Formula & Symmetry & Case & Functional & Shortest O-Cu distance [Å] \\
\hline
Cu & Fm$\bar{3}$m & Ge_Cu + O_i defect complex, 108-site supercell, 1.82 Å apart, sharing no host neighbours, O beside 3 Cu & r²SCAN & 1.89 \\